DFT results

crystal; symmetry; system; method; result
GaIn₃As₄ (ε = +1.1%); -; -; VASP (HSE06, coarse mesh); "log₁₀ C_eeh (direct) -27.44 cm⁶/s; log₁₀ C_p (direct Auger) -27.41 cm⁶/s; intervalley separation from Γ to the lowest X or L valley 0.663 eV"
ReRh; Pmma, orthorhombic; (011) slab; r2SCAN meta-GGA; work function φ 4.8 eV